Computed values

compound; symmetry; system; theory; remark; change in relaxed cleavage energy per rhenium atom (energy of segregation from the crystal to the cleaved surface, negative means embrittlement) [eV]; relative change in relaxed work of separation with respect to the pure crystal [%]
cubic iridium; Fm-3m; (111) cleavage through a layer of substitutional Re on Ir sites, 1 Re per 4 primitive in-plane unit cells (planar density 3.91 × 10¹⁴ cm⁻²), electrically neutral cell, fracture plane between layers initially 2.22 Å apart; RPBE on rescaled r2SCAN geometries; the same calculation in r2SCAN missed its lab check; 0.43; 6.4